- Rb2MnS2 in Ibam, Cu substituting for Mn, 1 in 6: DFT-r2SCAN (remark: not the ground state) net spin magnetic moment per cell 24 μ_B, largest local spin magnetic moment μ_spin 4.210 μ_B
- Sc5InN6 in C2/m: DFT (LDA) average electron effective mass 0.43 m_0